{"formula": "CdZnBe2Te4", "sg": "No. 31", "xc": "HSE06", "theoretical least direct gap [eV]": 2.64}
{"formula": "Rb2Zn2O3", "sg": "C2/m", "xc": "HSE06", "theoretical least direct gap [eV]": 3.02, "theoretical band gap with spin-orbit coupling [eV]": 3.02, "density [g/cm³]": 4.97, "energy above competing phases [meV/atom]": 20}